## otherwise bare GaAs(110), reaction C2H5* + H* → C2H6(g) (recombinative desorption) at two top atoms that face each other across a trough (Ga-C2H5 and As-H), surface cell area 1.35 nm²
rev-vdW-DF2//r2SCAN+rVV10 results
remark: not checked against measurements
ΔE to the non-interacting products (reaction energy): -0.64 eV
pre-desorption reaction energy (to adsorbed products): -0.85 eV
desorption energy of the volatile product: 0.20 eV

## W in place of Al at the Al3Sc(111) / TaN(0001) (WC-type, Ta-terminated) coincidence interface, area per solute 0.87 nm², supercell with 1:4 surface cells, rotation angle 0°, in-plane strains in TaN of -1.6% and -1.6%
r2SCAN meta-GGA results
remark: this method missed its lab check; an idealized interface, with no sites tried inside the TaN; the host has moments that may be an artifact; the conductor would break within itself first
Rice-Wang change in work of separation per solute atom, solute on the Al3Sc fracture surface (negative if embrittling): 0.04 eV
change in ideal work of separation per unit area on solute segregation, solute remaining on the Al3Sc surface: 0.01 J m⁻²

## α-cristobalite SiO2(101) surface with 4.9 single silanol groups/nm², reaction Sn-O-H* + SiMe3(NMe2) → Sn-O-SiMe3* + HNMe2 (next cycle's ligand exchange; following O-H* + SnCl4 → O-SnCl3* + HCl and then O-SnCl3* + H2O → O-SnCl2(OH)* + HCl and then O-SnCl2(OH)* + H2O → O-SnCl(OH)2* + HCl and then O-SnCl(OH)2* + H2O → O-Sn(OH)3* + HCl; the grafted Sn is bonded to one O and one OH of the surface), 1.63 nm² surface cell
HSE06-D3(BJ)//r2SCAN+rVV10 results
remark: r2SCAN+rVV10 missed its lab check on barriers; a barrierless path may exist; a higher saddle may lie on the way; the reference surface relaxed to a lower form; the saddle covers only a later part of the step; the starting fragment isn't quite the equation's
E_act, referenced to the start of the path: 0.71 eV
energy of the activated complex with the isolated reactants taken as zero: -0.37 eV

## In-Ga-Zn oxide (amorphous, 1:3:6 metal atomic ratio), O atom (bonded to 1 In, 1 Ga and 2 Zn; 3.51 Å from the defect) at interstitial H (charge +1; as a hydroxyl; nearest metals Zn at 2.3 Å, Zn at 2.4 Å, Zn at 2.8 Å, Zn at 2.9 Å and In at 2.9 Å)
r2SCAN meta-GGA results
remark: not checked against measurements; a learned potential made the glass; without the cell's charged background, about 0.2 eV higher per unit of positive charge; with the core hole its sign may differ
O 1s XPS binding energy shift (initial-state approximation) referenced to the mean of all O sites in the defect-free film: 0.60 eV
O 1s binding energy shift in the initial-state approximation, relative to the same atom without the defect: 0.02 eV

## indium gallium oxide (amorphous, 3 In per 1 Ga), O atom (neighbours Ga at 1.85 Å (which has 5 O), In at 2.05 Å (5 O), In at 2.12 Å (5 O); 2.39 Å from the defect) at an O vacancy (charge +2; the missing O was bonded to 3 In and 1 Ga; nearest metals In at 2.2 Å, Ga at 2.2 Å, In at 2.3 Å, In at 2.5 Å and In at 3.3 Å)
r2SCAN with a full core hole results
remark: such values missed their lab check; a learned potential made the glass; the structure isn't a minimum in HSE06
O K-edge XANES onset shift (same atom, with defect minus without): -0.36 eV
change in oxygen K-edge X-ray absorption centroid energy from that of the same atom without the defect: 0.07 eV

## amorphous In-Zn oxide (In:Zn = 1:1), Zn atom (bonded to 4 O at 1.93 to 2.00 Å), defect-free, quenched sample 6
r2SCAN with semicore states results
remark: such values missed their lab check; a learned potential made the glass
nuclear quadrupole coupling constant C_Q of ⁶⁷Zn: 20.9 MHz

## Ge, defect pair of a substitutional Bi impurity and a substitutional C impurity (Bi(Ge)–C(Ge)), at the measured lattice, charge +1, C3v symmetry, local vibrational mode: the 2nd highest of 2
r2SCAN meta-GGA results
remark: less sure, as it changed much with one k-point
change in harmonic wavenumber when the defect's carbon-12 atom is replaced by carbon-13: -17.4 cm^-1

## GaAlSb2 [P-4m2], Mn at an interstitial site (Mn(i)), ordered alloy
DD-RSH-CAM results
remark: a lower state may be missing; spin-orbit coupling matters here, and is left out; less sure for a partly filled d or f shell; this method missed its lab check
transition level ε(2+/+) measured from the VBM: 0.71 eV
transition level ε(2+/+) measured down from the CBM: 0.45 eV

## In-Ga-Zn oxide (amorphous, 3:1:1 metal atomic ratio), O atom (bonded to 2 In and 1 Zn; 2.97 Å from the defect) at an O vacancy (charge 0; the missing O was bonded to 3 In and 1 Zn; nearest metals In at 2.0 Å, In at 2.1 Å, Zn at 2.5 Å, In at 2.7 Å and Zn at 2.9 Å)
r2SCAN meta-GGA results
remark: such values missed their lab check; a learned potential made the glass; it may ionize in a larger cell
¹⁷O NMR quadrupolar coupling parameter C_Q: 4.54 MHz
electric-field-gradient (EFG) asymmetry η: 0.74

## bare wz-ZnO(10-10) surface, reaction InMe3 → InMe2* + Me* (dissociative adsorption), surface cell area 1.34 nm²
rev-vdW-DF2//r2SCAN+rVV10 results
remark: r2SCAN+rVV10 missed its lab check on barriers; a lower path may exist
activation energy from the adsorbed state: 0.65 eV
ΔE‡ measured from the infinitely separated reactants: -0.99 eV
reverse barrier: 0.74 eV

## non-crystalline HfO2 layer over a non-crystalline In3GaZn2O8 underlayer, O atom (bonded to 1 H at 0.97 Å, 2 Hf at 2.17 to 2.27 Å and 1 Zn at 2.22 Å; bonded to the added H; 1.2 Å into the amorphous HfO2 from the interface) at an O vacancy with added H (charge +1; 0.4 Å into the amorphous HfO2 from the interface) in a stack
HSE06 ΔSCF results
remark: atoms' shifts narrowly missed their lab check; one small model of the interface; atoms move off their sites; the passivant doesn't stay bonded at the defect
O 1s binding energy shift relative to the average inside the defect-free amorphous HfO2: 1.45 eV

## Si2N2O [Cmc21], Al on Si's site next to Al on Si's site, charge 0, spin 1, about C1 symmetry, nucleus: Si with 1 O at 1.61 Å and 3 N at 1.71 to 1.73 Å, 1.73 Å from the atom with the most spin
PBEsol on HSE06 geometries results
remark: the isotropic part lacks core polarization
isotropic HFCC of ²⁹Si: 10.4 MHz
A_dip(²⁹Si) (A∥ = A_iso + 2A_dip): -0.29 MHz